Calculated properties

Formula  Symmetry  Case  Method  Result
SnSiO4  Cmmm  -1% uniaxial strain along [100]  MACE-MPA-0 (machine-learned potential)  strain energy 1.247 meV atom⁻¹; axial stress under uniaxial loading (tensile positive) -3.909 GPa
CdSeMoO$_{6}$  -  ultrathin sheet, +1.5% biaxial strain in its plane  PBEsol  strain energy 2.187 meV atom⁻¹; average in-plane stress σ$_{2D}$ (+ tensile, − compressive) 1.885 N/m
CuPt-ordered In$_{0.5}$Al$_{0.5}$P  R3m  +2.25% uniaxial strain along [11-20], other dimensions held  rev-vdW-DF2  strain energy 4.544 meV atom⁻¹; axial stress under uniaxial loading (tensile positive) 2.712 GPa
Sc$_{2}$InN$_{3}$  P-3m1  +3% biaxial strain in the (0001) plane, other dimensions held  LDA  strain energy 32.43 meV atom⁻¹; average in-plane stress (σ$_{xx}$ + σ$_{yy}$)/2 (tensile > 0) 14.33 GPa
B$_{2}$AsSb  P-4m2  +2% biaxial strain in the (001) plane, other dimensions held  MACE-MPA-0+D3(BJ) (machine-learned potential)  strain energy 11.28 meV atom⁻¹; average in-plane stress (σ$_{xx}$ + σ$_{yy}$)/2 (tensile > 0) 5.321 GPa
VNbC$_{2}$  P-6m2  -1.5% biaxial strain in the (0001) plane  MACE-MPA-0 (machine-learned potential)  strain energy 7.092 meV atom⁻¹; average in-plane stress (σ$_{xx}$ + σ$_{yy}$)/2 (tensile > 0) -7.437 GPa
LiMnAs  P4/nmm  +2% uniaxial strain along [110]  PET-OMat-S (machine-learned potential)  strain energy 2.574 meV atom⁻¹; axial stress under uniaxial loading (tensile positive) 2.669 GPa
MgZnGe2O6  R3  +3% biaxial strain in the (0001) plane  rigid-ion Morse (force field)  strain energy 25.02 meV atom⁻¹; average in-plane stress (σ$_{xx}$ + σ$_{yy}$)/2 (tensile > 0) 13.05 GPa
Pb$_{2}$AlNbO$_{6}$  P4/mmm  +1.5% biaxial strain in the (001) plane, other dimensions held  PET-OMAD-S+D3(BJ) (machine-learned potential)  strain energy 7.100 meV atom⁻¹; average in-plane stress (σ$_{xx}$ + σ$_{yy}$)/2 (tensile > 0) 6.117 GPa
ordered W$_{0.75}$Mo$_{0.25}$Si$_{2}$  C2/m  +3% biaxial strain in the (010) plane, other dimensions held  PET-OMat-S (machine-learned potential)  strain energy 39.13 meV atom⁻¹; average in-plane stress (σ$_{xx}$ + σ$_{yy}$)/2 (tensile > 0) 14.18 GPa
ordered AlAs$_{0.5}$Sb$_{0.5}$  P-4m2  -1% uniaxial strain along [110]  PBEsol  strain energy 0.502 meV atom⁻¹; axial stress under uniaxial loading (tensile positive) -0.608 GPa
MgZn3O4  R3m  -1.5% biaxial strain in the (10-10) plane  rigid-ion Morse (force field)  strain energy 2.849 meV atom⁻¹; average in-plane stress (σ$_{xx}$ + σ$_{yy}$)/2 (tensile > 0) -2.560 GPa
In3GaP4  R3m  +1.5% uniaxial strain along [0001]  GFN1-xTB (tight binding)  strain energy 1.737 meV atom⁻¹; axial stress under uniaxial loading (tensile positive) 1.484 GPa
SrPbTi$_{2}$O$_{6}$  P4/mmm  -2.4% biaxial strain in the (001) plane  r2SCAN  strain energy 17.32 meV atom⁻¹; average in-plane stress (σ$_{xx}$ + σ$_{yy}$)/2 (tensile > 0) -10.07 GPa
Pt$_{3}$SSe$_{5}$  R3  +3% biaxial strain in the (0001) plane, other dimensions held  PBE+D3(BJ)  strain energy 25.91 meV atom⁻¹; average in-plane stress (σ$_{xx}$ + σ$_{yy}$)/2 (tensile > 0) 6.734 GPa
ScInN2  R-3m  -2.25% uniaxial strain along [0001], other dimensions held  PBEsol  strain energy 6.848 meV atom⁻¹; axial stress under uniaxial loading (tensile positive) -8.316 GPa